First-principles data

1. LiRuO3 [R-3c], (11-20) surface, 5.1 Å film: PBEsol+DMFT largest persistent d-electron local moment in the paramagnet 0.721 μ_B, maximum short-time (τ = 0) d-shell moment 1.811 μ_B, quasiparticle mass renormalization 1.702
2. ZrNbRu2 [Fm-3m], (110) facet, 4.5 Å film: PBEsol+DMFT largest persistent d-electron local moment in the paramagnet 0.115 μ_B, maximum short-time (τ = 0) d-shell moment 1.718 μ_B, quasiparticle mass renormalization 1.105
3. Mg2VBr6 [C2/m]: PBEsol+DMFT largest persistent d-electron local moment in the paramagnet 2.989 μ_B, maximum short-time (τ = 0) d-shell moment 3.073 μ_B
4. Ni6InGa [P4/mmm]: PBEsol+DMFT largest persistent d-electron local moment in the paramagnet 0.209 μ_B, maximum short-time (τ = 0) d-shell moment 1.022 μ_B, quasiparticle mass renormalization 1.777
5. CoPt7 [Fm-3m], Ir_Co center, 1 in 4: PBEsol+DMFT largest persistent d-electron local moment in the paramagnet 1.851 μ_B, maximum short-time (τ = 0) d-shell moment 1.992 μ_B
6. RuO2 [C2/m]: PBEsol+DMFT largest persistent d-electron local moment in the paramagnet 0.681 μ_B, maximum short-time (τ = 0) d-shell moment 1.739 μ_B, quasiparticle mass renormalization 1.626
7. La2NiGa6 [Fm-3m], (111) facet, 5.1 Å film: PBEsol+DMFT largest persistent d-electron local moment in the paramagnet 0.104 μ_B, maximum short-time (τ = 0) d-shell moment 0.985 μ_B, quasiparticle mass renormalization 1.082
8. MnFe4 [R-3m], (0001) surface, 4.0 Å film: PBEsol+DMFT largest persistent d-electron local moment in the paramagnet 2.724 μ_B, maximum short-time (τ = 0) d-shell moment 3.119 μ_B
9. SrCaMnSe3 [Cmcm]: PBEsol+DMFT (remark: not the ground state) largest persistent d-electron local moment in the paramagnet 4.738 μ_B, maximum short-time (τ = 0) d-shell moment 4.766 μ_B
10. Ti4CoAg [P4/mmm]: PBEsol+DMFT largest persistent d-electron local moment in the paramagnet 0.337 μ_B, maximum short-time (τ = 0) d-shell moment 1.685 μ_B, quasiparticle mass renormalization 1.357
11. VO [P4/nmm], (001) facet, 4.5 Å film: PBEsol+DMFT largest persistent d-electron local moment in the paramagnet 2.831 μ_B, maximum short-time (τ = 0) d-shell moment 2.930 μ_B
12. ScCrAs2 [R-3m]: PBEsol+DMFT largest persistent d-electron local moment in the paramagnet 2.969 μ_B, maximum short-time (τ = 0) d-shell moment 3.255 μ_B
13. Mn2AuN [R-3m], (11-20) facet, 8.6 Å film: PBEsol+DMFT largest persistent d-electron local moment in the paramagnet 3.601 μ_B, maximum short-time (τ = 0) d-shell moment 3.775 μ_B
14. MnAuZn2 [I-4m2], Zn_Mn⁰ center, 32-atom cell: PBEsol+DMFT largest persistent d-electron local moment in the paramagnet 3.356 μ_B, maximum short-time (τ = 0) d-shell moment 3.497 μ_B
15. In2MnZnF6 [Fm-3m], Fe substituting for Mn, 1 in 4: PBEsol+DMFT largest persistent d-electron local moment in the paramagnet 4.907 μ_B, maximum short-time (τ = 0) d-shell moment 4.917 μ_B
16. CsNaLaRuO6 [F-43m]: PBEsol+DMFT largest persistent d-electron local moment in the paramagnet 0.512 μ_B, maximum short-time (τ = 0) d-shell moment 1.762 μ_B, quasiparticle mass renormalization 1.278
17. V6AlGe [Pm-3], neutral vanadium-on-Ge antisite, 32-atom cell: PBEsol+DMFT largest persistent d-electron local moment in the paramagnet 0.396 μ_B, maximum short-time (τ = 0) d-shell moment 1.916 μ_B
18. Zr3NbSi4C8 [Pm]: PBEsol+DMFT largest persistent d-electron local moment in the paramagnet 0.086 μ_B, maximum short-time (τ = 0) d-shell moment 1.639 μ_B
19. Co2Pt2Cu [Imm2]: PBEsol+DMFT largest persistent d-electron local moment in the paramagnet 1.437 μ_B, maximum short-time (τ = 0) d-shell moment 1.834 μ_B, quasiparticle mass renormalization 3.372
20. TiCu2Al [Fm-3m]: PBEsol+DMFT largest persistent d-electron local moment in the paramagnet 0.106 μ_B, maximum short-time (τ = 0) d-shell moment 1.660 μ_B
21. 2H-NbS2, Br_S center, 25% Br: PBEsol+DMFT largest persistent d-electron local moment in the paramagnet 0.263 μ_B, maximum short-time (τ = 0) d-shell moment 1.695 μ_B
22. La2MnPd3Sb4 [C222], In substituting for Sb (site 2 of 3), 1 in 12: PBEsol+DMFT (remark: not the ground state) largest persistent d-electron local moment in the paramagnet 3.501 μ_B, maximum short-time (τ = 0) d-shell moment 3.636 μ_B
23. B2 FeAl: PBEsol+DMFT largest persistent d-electron local moment in the paramagnet 0.562 μ_B, maximum short-time (τ = 0) d-shell moment 1.725 μ_B
24. InMnGaF6 [P312], Li_i⁰ center, 27-atom cell: PBEsol+DMFT largest persistent d-electron local moment in the paramagnet 4.917 μ_B, maximum short-time (τ = 0) d-shell moment 4.925 μ_B
25. MgMn2P2O8F2 [P-1], V_Mn⁰ center (site 2 of 2), 30-atom cell: PBEsol+DMFT largest persistent d-electron local moment in the paramagnet 3.907 μ_B, maximum short-time (τ = 0) d-shell moment 3.997 μ_B
26. FeCo2InN [P2/m]: PBEsol+DMFT largest persistent d-electron local moment in the paramagnet 1.654 μ_B, maximum short-time (τ = 0) d-shell moment 2.237 μ_B
27. Ru3Co2Ni2 [R-3m]: PBEsol+DMFT largest persistent d-electron local moment in the paramagnet 0.532 μ_B, maximum short-time (τ = 0) d-shell moment 1.613 μ_B, quasiparticle mass renormalization 1.699
28. La2Fe3 [P-3m1]: PBEsol+DMFT largest persistent d-electron local moment in the paramagnet 1.477 μ_B, maximum short-time (τ = 0) d-shell moment 2.190 μ_B
29. SrMoNiP2 [I-4m2], (100) facet, 5.8 Å film: PBEsol+DMFT largest persistent d-electron local moment in the paramagnet 0.368 μ_B, maximum short-time (τ = 0) d-shell moment 1.811 μ_B, quasiparticle mass renormalization 1.231
30. MnIr5, (010) thin film, about 11 Å thick, with Pt for the outermost Ir: PBEsol+DMFT largest persistent d-electron local moment in the paramagnet 3.015 μ_B, maximum short-time (τ = 0) d-shell moment 3.333 μ_B
31. SrLa3Ti4O12 [Pmm2], N_O center (site 2 of 6), 1 in 24: PBEsol+DMFT largest persistent d-electron local moment in the paramagnet 0.414 μ_B, maximum short-time (τ = 0) d-shell moment 1.345 μ_B
32. Fe4CoGa2 [R-3m], Os_Fe center (next to 3 Co, 7 Fe and 4 Ga), 1 in 16: PBEsol+DMFT largest persistent d-electron local moment in the paramagnet 2.109 μ_B, maximum short-time (τ = 0) d-shell moment 2.498 μ_B